Calculated properties

compound; case; method; remark; ETS(covered) − ETS(clean), both relative to the gas phase [eV]
reaction Ru(hfac)2(CO)2* → Ru(CF3C(O)CC(CF3)O)(hfac)(CO)2* + H* on Ru(0001) precovered with 0.6 hfac per nm²; 1.59 nm² cell, hfac: hexafluoroacetylacetonate; r²SCAN+rVV10//rev-vdW-DF2; the same calculation in rev-vdW-DF2 missed its lab check on clean surfaces' barriers; -0.36
reaction Ni(iPr-amd)2* → Ni(iPr-amd)* + iPr-amd* on Ni/Si-terminated NiSi(111) precovered with 0.6 iPr-amd per nm²; 1.54 nm² cell, iPr-amd: N,N'-diisopropylacetamidinate; optB88-vdW//rev-vdW-DF2; "the same calculation in rev-vdW-DF2 missed its lab check on clean surfaces' barriers; the surface itself rearranges; the layer rearranges into a higher form than its reference, and a lower one may exist; the clean surface was searched harder than the layer; DFT didn't follow the whole path; it binds differently on the clean surface; the clean surface's value is doubtful"; 1.30
reaction Ir(C2H4)2(acac)* → Ir(C2H4)(acac)* + C2H4* on Ir(211) precovered with 2.2 B per nm²; 1.82 nm² cell, acac: acetylacetonate; r²SCAN+rVV10//rev-vdW-DF2; "the same calculation in rev-vdW-DF2 missed its lab check on clean surfaces' barriers; DFT didn't follow the whole path; the clean surface's value is doubtful"; 0.18
fragmentation of surface-bound Si3H8 into SiH3SiH2 and SiH3 adsorbates on Si-terminated TaSi2(10-12) after preadsorption of 7.9 × 10¹⁴ Br atoms/cm²; cell cross-section 1.53 nm^2; optB88-vdW//rev-vdW-DF2; "the same calculation in rev-vdW-DF2 missed its lab check on clean surfaces' barriers; the layer has a lower arrangement that the search missed; the surface itself rearranges; the layer rearranges into a higher form than its reference, and a lower one may exist; may include a further rebuilding of the surface; only an estimate, as no saddle converged; it binds differently on the clean surface; the clean surface's value is doubtful"; 3.04
reaction Rh(EtCp)(cod)* → Rh(cyclo[CH2CH2CHCHCH2CHCHCH])(EtCp)* + H* on Rh(211) precovered with 7.9 NH per nm²; 1.78 nm² cell, cod: 1,5-cyclooctadiene; r²SCAN+rVV10//rev-vdW-DF2; "the same calculation in rev-vdW-DF2 missed its lab check on clean surfaces' barriers; the slab's lower magnetic state isn't used; it binds differently on the clean surface"; 3.06
SiH3Cl* → SiH2Cl* + H* on Si-terminated RhSi(011) (MnP type, b < a < c) with 8.8 Cl nm⁻² preadsorbed; cell cross-section 1.58 nm^2; r²SCAN+rVV10//rev-vdW-DF2; "the same calculation in rev-vdW-DF2 missed its lab check on clean surfaces' barriers; it binds differently on the clean surface"; 0.77
the reaction Si3H8* → SiH3SiH2SiH2* + H* on Si-terminated IrSi(011) (axes b < a < c) precovered with 4.4 PF3 per nm²; 1.57 nm² cell; rev-vdW-DF2; "this method missed its lab check on clean surfaces' barriers; it binds differently on the clean surface; the clean surface's value is doubtful"; 1.18
the reaction Al(CH3)2Cl* → Al(CH3)Cl* + CH3* on Al-terminated θ-CuAl2(001) precovered with 3.8 (Cp) per nm²; 1.83 nm² cell; optB88-vdW//rev-vdW-DF2; "the same calculation in rev-vdW-DF2 missed its lab check on clean surfaces' barriers; the barrier may be far too high, as the path may not begin at the reactant's lowest pose; the layer rearranges into a higher form than its reference, and a lower one may exist; the search may have missed a lower arrangement of the layer; it binds differently on the clean surface; the clean surface's cell may differ in width"; 1.55